Compound; Space group; Case; experimental value; Method; Remark; Result
PtS2; -; neutral S_Pt center in a sheet, supercell of 36 atoms; -; DFT-PBE; -; "distance between the outermost atomic planes 2.570 Å; average outward movement of the atoms coordinating the defect site 0.055 Å; largest host-atom relaxation distance 0.065 Å"
VWN2; P-6m2; -; -; DFT-PBE; -; compression modulus 352 GPa
Zr3Al; -; (0001)-cut slab, t ≈ 10 Å, outermost Zr atoms replaced with Nb; -; DFT-r2SCAN; -; near-Fermi-level density of states (DOS, window half-width ≈ 0.2 eV) 1.063 states/eV per atom
(11-20) rhombohedral RuPdSi4 surface; R-3m, rhombohedral; 4.0 Å thick; -; DFT-PBE; -; "⟨d_NN⟩ 2.418 Å; z_max − z_min of the slab's atomic positions 2.370 Å; minimum distance between any two atoms 2.336 Å"
rhombohedral SnZnTe2; R3m, rhombohedral; two-dimensional crystal, layer count 2; -; PBE0@PBE; -; calculated bandgap energy 1.6 eV
(111) cubic CdH2 surface; Fm-3m, cubic; 17.5 Å thick; -; r²SCAN+D3(BJ)-ATM; -; calculated bandgap energy 0.0 eV
hcp Ru; P63/mmc; (0001) surface, 6.4 Å film; -; DFT-r2SCAN; doubtful: it includes the strain energy of another functional's geometry; surface energy 2.7 J/m^2
tetragonal ordered Hf0.5Zr0.5N; P4/mmm, tetragonal; -; -; MACE-MPA-0 (machine-learned potential); -; average volume per atom 12 Å³ per atom
Co4LaTb; F-43m; neutral antisite Co on the Tb sublattice, vs. pure elements, 24 atoms/cell; -; MACE-MPA-0 (machine-learned potential); -; E_f 1.7 eV
cubic SnS2; Fd-3m, cubic; -; SnS2 (CdI2 type, P-3m1): formation enthalpy = -148 kJ/mol; DFT-PBEsol; -; E_form -0.5 eV/atom
(11-20) rhombohedral Ti2Pt2GeSi surface; R3m, rhombohedral; 8.3 Å thick; -; DFT-PBE; doubtful: it includes the strain energy of another functional's geometry; surface energy 2.1 J/m^2
SnSb2Te4; R-3m; -; -; DFT-HSE06; -; calculated bandgap energy 0.5 eV
hexagonal BN; P-6m2, hexagonal; two-dimensional crystal, 1-layer slab; -; optB86b-vdW; -; energy of cleavage 0.4 J/m^2
trigonal MoSSe; P-3m1, trigonal; two-dimensional crystal, layer count 3; -; vdW-DF-cx; doubtful; CBM depth below vacuum 4.6 eV
monoclinic Hf2CN; C2, monoclinic; Se_C center (site 3 of 3), 1-in-9 replacement; -; rev-vdW-DF2; doubtful: it includes the strain energy of another functional's geometry; energy of substitution 3.2 eV
trigonal ScInAlN3; P-3m1, trigonal; Ti_Sc center, 1-in-8 replacement; -; DFT-r2SCAN; -; "total spin moment m_s of the cell 0.934 Bohr magnetons; maximum local spin moment 0.497 Bohr magnetons"
orthorhombic Hf5CN4; Immm, orthorhombic; -; -; MACE-MPA-0 (machine-learned potential); -; compression modulus 286 GPa
rhombohedral Ta2NbC3; R32, rhombohedral; -; -; DFT-PBEsol; -; "near-Fermi-level density of states (DOS, window half-width ≈ 0.4 eV) 0.737 states/eV per atom; highest phonon frequency at q = 0 for the cell used in the calculation 527.6 cm-1; mixing enthalpy with respect to P-6m2 NbC and P-6m2 TaC -0.558 meV/atom"
HfTi2VO8; Pm; -; -; DFT-HSE06; -; "calculated energy gap between occupied and unoccupied states 2.894 eV; maximum local spin moment 0.980 Bohr magnetons"
rhombohedral NaLiNb2O6; R3, rhombohedral; Mg_Li center, 1-in-4 replacement; -; DFT-PBE; doubtful: it includes the strain energy of another functional's geometry; energy of substitution -0.1 eV
orthorhombic SnSi5Ge6; Pmm2, orthorhombic; Sb_Ge center (site 4 of 4), 1-in-12 replacement; -; DFT-PBEsol; -; calculated energy gap between occupied and unoccupied states 0.000 eV
Mg4SnGeSi2N8; P1; Sb substituting for Si (site 1 of 2), 1 in 4; -; DFT-PBEsol; -; "calculated largest gap near E_F 1.881 eV; calculated energy gap between occupied and unoccupied states 0.000 eV"
tetragonal CsTlClI; P4mm, tetragonal; neutral V_Cs center, pure-element reservoirs, 32-atom supercell; -; DFT-PBEsol; -; E_f 3.6 eV
(11-20) rhombohedral SnGeSeTe surface; R3m, rhombohedral; 6.4 Å thick; -; HSE06@PBE; -; VBM depth below vacuum 5.0 eV